Within HSE06-D3(BJ)//r2SCAN+rVV10, TaCl5 adsorbed on methylated amorphous SiO$_{2}$ as a model for SiOCH, with 2.8 Si–CH$_{3}$ nm⁻² and 1.4 OH nm⁻² (supercell area of 1.45 nm²) (remark: not checked against measurements; one patch of a glass that a learned potential made; the slab may have a lower form) is found to have a non-dissociative adsorption energy (negative if bound) of -1.08 eV.